Simulation summary

Calculations on oxygen on a monolayer of Rh on Ir(111), after 100 L of O2 at 300 K with BEEF-vdW (VASP) yield a differential O adsorption energy at the final coverage of -1.34 eV and a mean ΔE_ads per adsorbed O atom of -1.58 eV.
Calculations on oxygen on a monolayer of Pt on Ir(111), after 30 L of O2 at 400 K with BEEF-vdW (VASP) yield a differential O adsorption energy at the final coverage of -0.55 eV and a mean ΔE_ads per adsorbed O atom of -0.47 eV.
Calculations on the oxygen adlayer formed by exposing Nb(110) to 300 langmuirs of O2 at 600 K with BEEF-vdW (VASP) yield a differential O adsorption energy at the final coverage of -3.38 eV and a mean ΔE_ads per adsorbed O atom of -4.11 eV.
Calculations on O/Rh(111) at -2% strain after exposure to 4.7 L of O2 at 450 K with BEEF-vdW (VASP, hop ceiling: 3) yield a differential O adsorption energy at the final coverage of -1.62 eV and a mean ΔE_ads per adsorbed O atom of -1.66 eV.
Calculations on O adsorbed on monolayer Ru on Pt(111) after exposure to 7 L of O2 at 600 K with r2SCAN (VASP) yield a differential O adsorption energy at the final coverage of -3.21 eV and a mean ΔE_ads per adsorbed O atom of -3.22 eV.
With the mean of r2SCAN and BEEF-vdW, we obtain for O adsorbed on monolayer Mo on W(110) after exposure to 30 L of O2 at 400 K a differential O adsorption energy at the final coverage of -3.26 eV and a mean ΔE_ads per adsorbed O atom of -3.93 eV.
Calculations on the oxygen adlayer formed by exposing Ru(0001) to 30 langmuirs of O2 at 200 K with PET-MAD (a learned potential) yield a differential O adsorption energy at the final coverage of -2.10 eV and a mean ΔE_ads per adsorbed O atom of -3.05 eV.
Calculations on the oxygen adlayer formed by exposing Ni(111) to 30 langmuirs of O2 at 200 K with BEEF-vdW (VASP) yield a differential O adsorption energy at the final coverage of -2.17 eV and a mean ΔE_ads per adsorbed O atom of -2.18 eV.
Calculations on oxygen on Mo(110), after 99 L of O2 at 450 K with r2SCAN (VASP, hop ceiling: 5, runs: 32) yield a differential O adsorption energy at the final coverage of -3.79 eV and a mean ΔE_ads per adsorbed O atom of -4.10 eV.
Calculations on O adsorbed on monolayer Rh on Pt(111) after exposure to 30 L of O2 at 400 K with BEEF-vdW (VASP) yield a differential O adsorption energy at the final coverage of -1.44 eV and a mean ΔE_ads per adsorbed O atom of -2.03 eV.
Calculations on oxygen on a monolayer of Pd on Ru(0001), after 1 L of O2 at 700 K with r2SCAN (VASP) yield a differential O adsorption energy at the final coverage of -0.91 eV and a mean ΔE_ads per adsorbed O atom of -0.91 eV.
With BEEF-vdW (VASP), we obtain for oxygen on V(110), after 100 L of O2 at 350 K a differential O adsorption energy at the final coverage of -2.25 eV and a mean ΔE_ads per adsorbed O atom of -4.05 eV.
Calculations on the oxygen adlayer formed by exposing Ir(111) to 30 langmuirs of O2 at 400 K with the mean of r2SCAN and BEEF-vdW yield a differential O adsorption energy at the final coverage of -1.26 eV and a mean ΔE_ads per adsorbed O atom of -1.40 eV.